First-principles data

| formula | space group | system | functional | result |
|---|---|---|---|---|
| (11-21) ZrOsGe surface | P-62m | - | the study of adsorption in HSE06+D4 (starting from r²SCAN's structures) | H* adsorption energy ΔE_ads (hybrid DFT, HSE06+D4) -1.51 eV |
| Mn3Co | Cmcm | (010) surface | r2SCAN | WF 4.65 eV |
| Ru2B3 | P63/mmc | (10-13) surface | r2SCAN | surface energy 2.88 J m-2 |
| Ruddlesden–Popper Ba3Sn2O7 | - | ion: O, by: vacancy, directions: 3 | a search for hops corrected in HSE06 (with a learned potential, which alone relaxed some or all structures) | HSE06 hybrid-functional 3D percolation barrier for oxygen vacancy hopping 2.37 eV |
| BaSi2O5 | Cmce | - | HSE06 | HSE06 minimum same-k energy spacing from the lowest conduction band to the next near the conduction band minimum (up to 5 eV) 0.50 eV |
| YSb3O9 | P2_1/m | - | r2SCAN | incompressibility 155 GPa |
| CaSeO3 | P21/c | (100) surface | r2SCAN | semilocal electron affinity χ = E_vac − E_C 1.34 eV; semilocal ionisation potential IP = E_vac − E_V 6.16 eV |
| YMoO3 | Pnma | neutral Mo vacancy | r²SCAN+U | change in net magnetic moment per vacancy 0.00 μB |
| Hf7ZrO16 | I-4m2 | - | derived from the study of a defect (r²SCAN, against HSE06's band edges), and from the study of self-trapping (r²SCAN, with the carrier's self-interaction removed) | energy to replace an electron hole with H⁺ -0.92 eV |
| (001) Ac3Cu surface | Cmcm | - | r2SCAN | surface energy 0.69 J m-2 |
| Zn2Sn2Sb3P | C2 | compare: elements | LDA | volume V calculated within the local density approximation (LDA) 27.71 Å³ per atom; LDA formation energy -0.039 eV per atom |
| (211) Mo3Al2N surface | P4_132 | - | r2SCAN | surface energy 1.95 J m-2 |
| TlGaS | P31m | - | r²SCAN+rVV10 | shear modulus 16 GPa; Young's modulus 43 GPa |
| (01-12) PbSn15S32 surface | R-3m | - | r2SCAN | surface energy 0.37 J m-2 |
| Li2SrSnO4 | I-42m | - | r2SCAN | ΔH_f -2.26 eV per atom |
| Ag2MgGeSe4 | Pc | - | HSE06 | calculated energy band gap 1.73 eV |